The band of the Si-O stretch of OH bonded to Hf and Si (one mode per cell) at the reacting site before the step O-HfI3* + H2S → O-HfI2(SH)* + HI (earlier: HfI4 binds at O-H and loses I as HI) on α-cristobalite SiO2(101) with 4.9 single silanols per nm² (1.6 nm² cell) was studied in r²SCAN+rVV10 (remark: not checked against measurements; less sure, as it couples to atoms that were held), where its integrated IR absorption intensity per cell, polarised along the surface normal equals 49 km/mol.